First-principles data

At the SevenNet-l3i5 (machine-learned potential) level, Cs2SeSO5 [P1] shows an elastic Debye temperature of 134.1 K.
According to DFT-r2SCAN, GaAl2As2Bi [Cm] (on the lattice of GaAl2As2Sb) has a mean distance to the nearest neighbour of 2.480 Å and a mean distance from the Bi site to its 4 nearest neighbours of 2.679 Å.
At the DFT-PBEsol level, Cs2Li2ZrSe4 [C222] shows a calculated band gap of 2.41 eV.
According to HISS, Sc2ZrN2 [Immm] has a calculated band gap of 0.00 eV.